Relaxed structures from a DFT study of the aqueous cleavage of the Ga-O bond of Ga(OH)2(H2O)-OIn(OH)2(H2O) (a cluster model of an oxide of In, Ga, Zn or Sn, such as IGZO or ITO) by F⁻; 3 further explicit waters

They can include metastable forms and fragments. Learned potentials proposed many of the starting structures.

An intermediate (1 F, 1 Ga, 14 H, 1 In and 10 O atoms, charge -1, singlet), relaxed in B3LYP-D4 in a continuum of water:
27
pbc="F F F"
O -1.458 2.126 0.747
In 0.74 1.431 0.526
O 1.271 1.662 2.554
O 1.318 3.3 -0.24
O -0.081 -0.522 0.954
Ga -0.05 -2.199 -0.167
O -1.121 -1.226 -1.423
O -0.819 -3.149 1.259
O 1.842 -2.055 -0.313
F -0.07 -3.745 -1.345
O 0.193 0.985 -1.657
O 2.656 0.36 -0.123
O -3.042 0.312 -0.399
H -3.521 -0.191 0.277
H 1.57 2.571 2.702
H -2.381 -0.33 -0.786
H 1.602 3.86 0.497
H -1.301 -1.765 -2.206
H -0.925 -4.073 0.993
H 0.085 -0.732 1.884
H 2.185 -2.646 -0.998
H -0.368 1.685 -2.025
H -0.357 0.134 -1.686
H 3.327 0.399 0.576
H 2.407 -0.632 -0.224
H -2.087 1.468 0.324
H -1.616 2.973 0.3

The reactants' complex (1 F, 1 Ga, 14 H, 1 In and 10 O atoms, charge -1, singlet), relaxed in B3LYP-D4 in a continuum of water:
27
pbc="F F F"
O 1.65 -0.502 -2.881
In 0.534 0.086 -1.213
O 0.817 -2.105 -0.573
O 2.389 0.571 0.041
O -0.576 0.285 0.664
Ga -0.035 -0.429 2.313
O 0.129 -2.257 1.953
O 1.708 0.212 2.547
O -1.268 0.059 3.59
F -3.011 0.104 -0.224
O -2.507 2.58 -1.175
O -1.465 -0.702 -2.026
O 0.134 2.114 -1.648
H 1.817 0.277 -3.432
H 1.731 -2.402 -0.705
H 3.134 -0.013 -0.173
H 2.215 0.456 1.032
H 0.608 -2.257 0.404
H 1.73 1.044 3.043
H -1.552 0.224 0.466
H -1.111 -0.396 4.431
H -1.543 2.448 -1.377
H -2.782 1.708 -0.809
H -1.692 -0.284 -2.872
H -2.186 -0.414 -1.365
H 0.389 2.302 -2.563
H 0.743 -2.707 2.552

A reactant or product on its own (1 Ga, 8 H, 1 In and 7 O atoms, singlet), relaxed in B3LYP-D4 in a continuum of water:
17
pbc="F F F"
O 3.371 -0.131 -0.843
Ga 1.603 -0.174 -0.373
O 1.131 -1.709 0.584
O 1.339 1.223 1.042
O 0.274 0.157 -1.574
In -1.566 0.329 -0.71
O -1.463 -1.504 0.579
O -1.137 1.695 0.822
O -3.422 0.397 -1.524
H 3.545 0.549 -1.512
H 1.589 -1.797 1.433
H 1.861 2.031 0.909
H 0.329 1.498 1.053
H -0.47 -1.712 0.667
H -1.678 1.543 1.612
H -1.881 -2.289 0.188
H -3.426 -0.106 -2.353

A reactant or product on its own (1 Ga, 8 H, 1 In and 7 O atoms, singlet), relaxed in B3LYP-D4 in a continuum of water:
17
pbc="F F F"
O 2.034 1.222 0.52
Ga 0.369 1.146 1.266
O -0.122 2.272 2.607
O 0.033 -0.643 1.99
O -0.833 1.013 -0.207
In -0.491 -0.681 -1.541
O -2.035 -0.918 -2.84
O 1.441 -0.102 -1.944
O -0.382 -2.091 0.01
H 1.994 0.764 -0.35
H 0.223 3.167 2.469
H 0.735 -0.997 2.561
H -0.15 -1.345 1.203
H -1.829 -0.449 -3.665
H 1.977 -0.868 -2.201
H -1.198 -2.611 0.085
H -1.766 1.12 0.036
